SnO2 (110) covered by Ru (0001)
functional: r2SCAN+rVV10
shortest interatomic distance across the interface: 1.97 Å
interface dipole: -1.21 eV

BiOF (001) covered by In (110)
functional: r2SCAN+rVV10
shortest interatomic distance across the interface: 2.57 Å
interface dipole: 0.286 eV

cubic C (110) covered by Zn2PN3 (100)
functional: r2SCAN+rVV10
shortest interatomic distance across the interface: 1.45 Å

Pm-3m TiIr3(100) on P63mc GaN(11-20)
functional: r2SCAN+rVV10
shortest interatomic distance across the interface: 1.92 Å
interface dipole: 0.341 eV

TiO2 (100) [P42/mnm] covered by Ni3C (01-12)
functional: r2SCAN+rVV10
shortest interatomic distance across the interface: 1.84 Å
interface dipole: -0.859 eV

t-HfO2 (100) covered by VTc (110)
functional: r2SCAN+rVV10
shortest interatomic distance across the interface: 2.02 Å
interface dipole: 2.54 eV

Pm-3m MgAg(111) on P63mc CdBr2(0001) [4H polytype]
functional: r2SCAN+rVV10
shortest interatomic distance across the interface: 2.96 Å
interface dipole: -0.0805 eV

Fm-3m HfN(100) on P-4m2 AlInP2(112) [zincblende (110)]
functional: r2SCAN+rVV10
shortest interatomic distance across the interface: 2.57 Å
interface dipole: -2.84 eV

Na2Te (110) covered by Au (110), coincidence cell 4
functional: r2SCAN+rVV10
shortest interatomic distance across the interface: 2.80 Å
interface dipole: 1.67 eV

BeS (110) covered by Pt (110)
functional: r2SCAN+rVV10
shortest interatomic distance across the interface: 2.26 Å
interface dipole: 0.214 eV

AlN (11-20) covered by TiB2 (0001), coincidence cell 4
functional: r2SCAN+rVV10
shortest interatomic distance across the interface: 2.15 Å
interface dipole: 1.42 eV

SnF4 (001) covered by Ag (100)
functional: r2SCAN+rVV10
shortest interatomic distance across the interface: 2.53 Å
interface dipole: -2.63 eV

Sr3GeO (010) covered by SrO (100)
functional: r2SCAN+rVV10
shortest interatomic distance across the interface: 2.38 Å
interface dipole: -1.00 eV

La2SiO5 (100) covered by Sb (0001)
functional: r2SCAN+rVV10
shortest interatomic distance across the interface: 2.99 Å
interface dipole: 0.723 eV

CaF2 (110) covered by TaSi2 (10-10)
functional: r2SCAN+rVV10
shortest interatomic distance across the interface: 2.22 Å
interface dipole: 1.97 eV

MgI2 (0001) covered by PtTe (0001)
functional: r2SCAN+rVV10
shortest interatomic distance across the interface: 4.05 Å
interface dipole: 0.364 eV